Simulation summary

Within HSE06 on r²SCAN geometries, an In atom (bonded to 5 O; 2.31 Å from the defect) at an O vacancy (charge +2; the missing O was bonded to 1 In and 3 Zn; nearest metals Zn at 2.2 Å, In at 2.3 Å, Zn at 2.3 Å, Zn at 2.9 Å and Zn at 3.7 Å) in amorphous InGaZnO_x (In/Ga/Zn molar ratio 5/1/6) (remark: such values missed their lab check, which had only other elements; a learned potential made the glass; includes a lasting rearrangement of the glass) is found to have a quadrupole coupling C_Q of ¹¹⁵In of -421 MHz.
a single Mo adatom on Pt(111) with a quarter monolayer of N was studied in r²SCAN+rVV10 (remark: the adatom is metastable, as it's lower once it enters or rearranges the surface; the program warned about an electronic state; the added element's arrangement is assumed), where its distance to the nearest N atom (at its lowest site) equals 1.69 Å, its height above the clean surface's outermost atom (at its lowest site) equals 0.87 Å, its Bader charge (at its lowest site) equals 1.34 e and its magnitude of its Hirshfeld spin moment (at its lowest site) equals 0.92 μB.
Within RPBE//rev-vdW-DF2, H atom transfer from adsorbed Ni(C2H5)Cl to the Al-terminated Ni2Al3(10-11) surface, leaving Ni(C2H4)Cl* (remark: this method puts whole depositions too far uphill; a bond is so stretched that an adsorbate may be little more than its pieces) is found to have a reaction energy (each species adsorbed separately) of -0.06 eV.
Within HSE06 on r²SCAN geometries, an O atom (bonded to 4 In at 2.07 to 2.40 Å) in a-In-Zn-O (cation ratio In:Zn = 2:1) (sample 5, generated by quenching, no defect introduced) (remark: such values missed their lab check; a learned potential made the glass) is found to have a quadrupole coupling C_Q of ¹⁷O of -3.82 MHz.
hydrogen interstitial defect in a-In-Ge-O, In/Ge = 5/1 (averaged over samples) was studied in r²SCAN (remark: a learned potential made the glass; the activation energy is too high, to judge by measurements on In-Ga-Zn oxides), where its long-range migration barrier from the deepest site (charge +1) equals 1.17 eV.
Within r²SCAN ΔSCF on r²SCAN+rVV10 geometries, a Cl atom (bonded to Si, and to Hf of the surface) of intact adsorbed SiMe3Cl on monoclinic HfO2 with a fluorinated (001) face carrying bridging fluorine at an areal density of 7.6 nm⁻² (surface coverage 0.95 nm⁻²) (remark: not checked against measurements; one of several forms of this termination; the surface is metastable, as it has a lower form; at best metastable, as a reacted form is lower) is found to have a core-level Cl 2p3/2 binding-energy shift (relative to Cl bonded to Si in gaseous SiMe3Cl) of 0.32 eV, an initial-state part of the Cl 2p3/2 shift (relative to Cl bonded to Si in gaseous SiMe3Cl) of 1.60 eV and a final-state (screening) part of the Cl 2p3/2 shift (relative to Cl bonded to Si in gaseous SiMe3Cl) of -1.28 eV.
Within rev-vdW-DF2, the elementary step RhCl(PF3)2* → RhCl(PF3)* + PF3* on Rh(111) at an H precoverage of 12.7 nm⁻² (slab cell with a surface area of 1.57 nm²) (remark: this method missed its lab check on clean surfaces' barriers; the barrier may be too high, as the path starts above the reactants' lowest state) is found to have an activation barrier from the adsorbed reactant of 0.63 eV, an energy of the transition state relative to the gas-phase reactant of -2.31 eV and an energy of the transition state less that on the clean surface, both relative to the gas of 0.89 eV.
Within RPBE//r²SCAN+rVV10, the reaction HF(g) → HF(surface, split or whole) on restructured bare (0001) surface of β-Si3N4 following adsorption of 6.0 molecules of HF per square nanometer (1.50 nm² slab cell) (remark: not checked against measurements; a rebuilt layer, which a real surface needn't reach; its edge-sharing tetrahedra may be unusually reactive) is found to have a mean reaction energy (from zero up to this coverage) of -3.37 eV and a mean reaction energy (from 4.7 per nm² up to this coverage) of -3.60 eV.
Within ωB97M-V//ωB97X-D3(BJ), gaseous Zr(NMe2)3(SMe) (name: tris(dimethylamido)(methanethiolato)zirconium) is found to have a Zr 4d share of the extra electron's orbital in the relaxed anion of 84 %, a C 2p share of the extra electron's orbital in the relaxed anion of 4 %, a share of the extra electron's orbital in the relaxed anion that lies outside the free atoms' occupied shells of 4 % and a root-mean-square radius of the extra electron's orbital in the relaxed anion of 1.8 Å.
Ag-site Ga impurity at the edge dislocation (b = 1/2⟨110⟩) in cubic Ag in No. 225 (Burgers vector b = 1/2⟨110⟩, ξ = ⟨112⟩, glide on (111), linear defect density of 1 per 9.9 Å) was studied in GGA-PBEsol, where its distance from Ga to its nearest atom (in the bulk) equals 2.85 Å and its Löwdin charge of Ga (in the bulk) equals -1.29 e.
A Ga atom (with a share of the trapped electrons; neighbours O at 1.91, 2.09, 2.18 and 2.27 Å; nearest metal Zn at 2.58 Å; 1.52 Å from the defect) at an O vacancy with one H 2.4 Å away (charge -1; as H on metal; the missing O was bonded to 2 Ga and 1 Zn; the metals nearest to the vacant site are Ga at 1.5 Å, Zn at 1.7 Å, Ga at 2.1 Å, Ga at 2.6 Å and Ga at 2.9 Å) in amorphous Ga-Zn oxide (Ga:Zn = 5:1) was studied in HSE06 ΔSCF on r²SCAN geometries (remark: not checked against measurements; a learned potential made the glass; metals trap two of the electrons; without the cell's charged background, about 0.2 eV higher per unit of positive charge), where its core-level Ga 2p binding-energy shift (relative to its element's mean in the defect-free film) equals -0.47 eV.
Within r²SCAN, Cl on C's site next to vanadium (V, which isn't a vacancy) on Si's site in 4H-SiC in P63mc (in its lowest form at each charge) (remark: the spin is unsure; not checked against measurements) is found to have a lowest principal value of the elastic dipole (positive if it expands the crystal) (charge +1, Fermi level at the valence band top) of 9.5 eV, a middle principal value of the elastic dipole (positive if it expands the crystal) (charge +1, Fermi level at the valence band top) of 26.6 eV and a highest principal value of the elastic dipole (positive if it expands the crystal) (charge +1, Fermi level at the valence band top) of 28.3 eV.
The Hg_Al defect in corundum (Al2O3) (total magnetization (μB): 0 for q = -1, 1 for q = -2) was studied in HISS (remark: such barriers missed their lab check, and real ones can be far lower), where its classical capture barrier from the configuration-coordinate curves (electron capture at charge -1) equals 0.01 eV and its Marcus capture barrier (electron capture at charge -1) equals 0.01 eV.
thermal atomic layer deposition of NiAl from sequential pulses of Ni(Me-amd)2, Al(CH3)3 and H2 on the Al-terminated NiAl(100) surface (doses: 10 Pa for 2 s then 100 Pa for 10 s then 100 Pa for 10 s, with 5 s purges, Me-amd: N,N'-dimethylacetamidinate) was studied in a mean-field microkinetic model on rev-vdW-DF2 (worse than guessing on published processes) (remark: this model missed its lab check; growth from the precursor alone may be false; the precursor already loosens a ligand as it lands; the model has no sink for the precursor's carbon, so any that stays limits growth; no growth of NiAl, with solid C favoured; that may be false, as this functional puts deposition too far uphill; not yet steady; a gap in growth may be false, as a full layer can jam in the model), where its net Al growth per cycle (100 °C) equals 0.0084 atoms/nm² and its net Ni growth per cycle (100 °C) equals 0.016 atoms/nm².
an extra Ag atom in borosilicate glass with four B to 15 Si (charge +1, mean over cells' lowest sites) was studied in r²SCAN (remark: the glass is a bond-switching model), where its Bader charge of Ag equals 0.78 e and its net spin moment equals 0.0 μB.
Within r²SCAN+rVV10, the etch step H(g) → H (on the site's neighbour Ge), with the surface's Si-Ge parted (the first reaction of H• near the Si-Ge back bond of (*Ge)2SiCl2; once the site has reacted with 1 Cl2) on Si0.5Ge0.5(100)(2×1) with two Cl per dimer (one on each atom) (near the site: one Ge that starts bonded to Si at 2.37, Si at 2.39, Si at 2.42 and Ge at 2.47 Å, 1.22 nm² cell) (remark: includes the strain of a crowded layer; one random arrangement of the alloy) is found to have a zero-point correction to the adsorption energy before reaction of 0.03 eV and a zero-point correction to the reaction energy (from the separated reactants to the product) of 0.18 eV.